{"formula": "MoRh", "sg": "R3̄m, no. 166", "case": "biaxially strained by +2% in the (0001) plane, cell otherwise fixed", "xc": "PBE+SOC", "density of states N(E) averaged over approximately EF ± 0.2 eV [states/eV per atom]": 0.941, "Fermi-surface average of vF [10⁵ m/s]": 5.646}